Task: estimate the HSE06-D3(BJ)//r2SCAN+rVV10 result for the reaction Zr(OCH3)3* + F* + Si(CH3)3(OCH3)(g) → Zr(OCH3)4* + SiF(CH3)3(g) at a top Zr atom (originally bonded to already come out onto the surface, 6.4 Å from its site, and has 6 F) on fluorine-terminated m-ZrO₂(-111) with a F surface density of 18.0 nm⁻² (1.33 nm² cell of a rebuilt version of the surface) (remark: not checked against measurements; includes a rearrangement of the surface; the surface has many rebuilt forms, and lower ones may exist; the surface is metastable, as it has a lower form).
Answer: energy change on ligand uptake -0.50 eV

Task: estimate the HSE06-D3(BJ)//r2SCAN+rVV10 result for the reaction Hf* + F* + HNMe2(g) → Hf(NMe2)* + HF(g) at a top Hf atom (originally bonded to 6 F) on amorphous HfF4 (1.39 nm² cell) (remark: not checked against measurements; one site of one small amorphous model).
Answer: energy change on ligand uptake 0.72 eV